rhombohedral InCrO3 (R3c, no. 161) by r2SCAN+U → magnetic moment 0.60 μB/atom
orthorhombic BaMgHF3 (Cmc21, no. 36) by r2SCAN meta-GGA → high-frequency dielectric constant ε∞ (r2SCAN) 2.54